First-principles data

GGA-PBEsol gives Al7P3As4 (Cm, No. 8) a formation energy of -0.49 eV per atom.